DFT results

With r2SCAN, we obtain for Ge diffusing interstitially in titanium silicide Ti₅Si₃ [P6₃/mcm] a local magnetic moment on Ge in the most stable configuration of 0 μB, a relaxation volume in the lowest-energy state of 14.6 Å³, a d_min(Ge-Ti) in the lowest-energy configuration of 2.61 Å and a d_min(Ge-Si) in the lowest-energy configuration of 3.01 Å.